Calculated properties

Calculations on the reaction O-H* + Hf(MeCp)2Me(OMe) → O-Hf(MeCp)2(OMe)* + CH4 (Hf(MeCp)2Me(OMe) = methoxo(methyl)bis(methylcyclopentadienyl)hafnium) at a full inhibitor layer of trimethoxy(propyl)silane (bound by Si(nPr)(OMe)3 + H* → SiC5H13O2* + CH4O; 2.8 per nm²) on amorphous SiO2 with 4.1×10¹⁴ OH/cm² (1.45 nm² periodic slab, gas held at 10 Pa) with transition-state theory on HSE06-D3(BJ)//r2SCAN+rVV10 (remark: not checked against measurements; a structure isn't fully relaxed; from a constrained structure, not a true saddle; one patch of a glass that a learned potential made; the final products' energy is unknown; the slab has a lower form; with estimated vibrations) yield a log10 of the net rate per site in s⁻¹, ignoring competing reactions (150 °C) of -48.4, a log10 of the net rate per site in s⁻¹, ignoring competing reactions (250 °C) of -39.9 and a log10 of the net rate per site in s⁻¹, ignoring competing reactions (350 °C) of -34.1.
With transition-state theory on rev-vdW-DF2//r2SCAN+rVV10, we obtain for the reaction SiMe3(NMe2) → SiMe3* + NMe2* (SiMe3(NMe2) = (dimethylamino)trimethylsilane) on amorphous Al2O3 with 7.2×10¹⁴ OH/cm² (1.11 nm² periodic slab, gas held at 10 Pa) (remark: this method missed its lab check on sticking probabilities; one patch of a glass that a learned potential made; the product can fall back, so it assumes a further step that takes 1 s; the slab has a lower form; with estimated vibrations) a log10 of the net rate per site in s⁻¹, ignoring competing reactions (150 °C) of -18.1, a log10 of the net rate per site in s⁻¹, ignoring competing reactions (250 °C) of -17.7, a log10 of the net rate per site in s⁻¹, ignoring competing reactions (350 °C) of -17.4 and a log10 of the net rate per site in s⁻¹, ignoring competing reactions (450 °C) of -17.2.
With transition-state theory on r2SCAN+rVV10, we obtain for the reaction Mo(PhEt)2 → C16H19Mo* + H* (by C-H scission; Mo(PhEt)2 = bis(ethylbenzene)molybdenum) at a full inhibitor layer of butanal (bound by butanal → C4H7O* + ½ H2; 4.0 per nm²) on W(110) (clean surface) (1.48 nm² periodic slab, gas held at 10 Pa) (remark: not checked against measurements; assumes that the H is carried off; with estimated vibrations) a log10 of the net rate per site in s⁻¹, ignoring competing reactions (150 °C) of -15.4, a log10 of the net rate per site in s⁻¹, ignoring competing reactions (250 °C) of -13.1 and a log10 of the net rate per site in s⁻¹, ignoring competing reactions (350 °C) of -11.4.
With transition-state theory on HSE06-D3(BJ)//r2SCAN+rVV10, we obtain for the reaction O-H* + HfCp(NMe2)3 → O-Hf(C5H5)(NMe2)2* + HNMe2 (HfCp(NMe2)3 = (cyclopentadienyl)tris(dimethylamido)hafnium) at a full inhibitor layer of 2,2,6,6-tetramethyl-3,5-heptanedione (enol) (bound by Hthd + OH* → C11H19O2* + H2O; 1.7 per nm²), less one molecule per cell, on amorphous HfO2 with 6.7×10¹⁴ OH/cm² (1.19 nm² periodic slab, gas held at 10 Pa) (remark: not checked against measurements; one patch of a glass that a learned potential made; with estimated vibrations) a log10 of the net rate per site in s⁻¹, ignoring competing reactions (150 °C) of 4.1, a log10 of the net rate per site in s⁻¹, ignoring competing reactions (250 °C) of 4.1 and a log10 of the net rate per site in s⁻¹, ignoring competing reactions (350 °C) of 3.8.
Calculations on the reaction [C4H10O3P]H* + RuCp2 → [C4H10O3P]Ru(C5H5)* + CpH (RuCp2 = bis(cyclopentadienyl)ruthenium) at a full inhibitor layer of butylphosphonic acid (bound by BuPO3H2 → PC4H10O3* + ½ H2; 5.7 per nm²) on Ru(0001) (clean surface) (1.57 nm² periodic slab, gas held at 10 Pa) with transition-state theory on r2SCAN+rVV10 (remark: not checked against measurements; from a constrained structure, not a true saddle; the final products' energy is unknown; the reference layer relaxed to a lower form; with estimated vibrations) yield a log10 of the net rate per site in s⁻¹, ignoring competing reactions (150 °C) of -85.5, a log10 of the net rate per site in s⁻¹, ignoring competing reactions (250 °C) of -69.2 and a log10 of the net rate per site in s⁻¹, ignoring competing reactions (350 °C) of -58.1.
With transition-state theory on optB88-vdW//r2SCAN+rVV10, we obtain for the reaction [C4H11O3Si]* + Ru(tmm)(CO)3 → [C4H11O3Si]Ru(tmm)(CO)2* + CO (Ru(tmm)(CO)3 = tricarbonyl(trimethylenemethane)ruthenium) at a full inhibitor layer of butyltrihydroxysilane (bound by Si(nBu)(OH)3 + NH2* → SiC4H11O3* + NH3; 3.4 per nm²), less one molecule per cell, on amorphous Si3N4 with surface densities of 4.3 NH2 and 4.3 NH per nm² (1.16 nm² periodic slab, gas held at 10 Pa) (remark: not checked against measurements; its edge-sharing tetrahedra may be unusually reactive; one patch of a glass that a learned potential made; the reference layer relaxed to a lower form; the slab has a lower form; with estimated vibrations) a log10 of the net rate per site in s⁻¹, ignoring competing reactions (150 °C) of -11.1, a log10 of the net rate per site in s⁻¹, ignoring competing reactions (250 °C) of -9.0 and a log10 of the net rate per site in s⁻¹, ignoring competing reactions (350 °C) of -7.6.
Calculations on the reaction O-[C3H9Si]* + Ti(NMe2)4 → O-Ti(NMe2)3* + [C3H9Si]NMe2 (Ti(NMe2)4 = tetrakis(dimethylamido)titanium) at a full inhibitor layer of (dimethylamino)trimethylsilane (bound by SiMe3(NMe2) + H* → SiC3H9* + C2H7N; 3.4 per nm²) on amorphous TiO2 with 4.1×10¹⁴ OH/cm² (1.46 nm² periodic slab, gas held at 10 Pa) with transition-state theory on r2SCAN+rVV10 (remark: not checked against measurements; an unconfirmed saddle; one patch of a glass that a learned potential made; the separated products may be too high; with estimated vibrations) yield a log10 of the net rate per site in s⁻¹, ignoring competing reactions (150 °C) of -27.5, a log10 of the net rate per site in s⁻¹, ignoring competing reactions (250 °C) of -23.7 and a log10 of the net rate per site in s⁻¹, ignoring competing reactions (350 °C) of -21.0.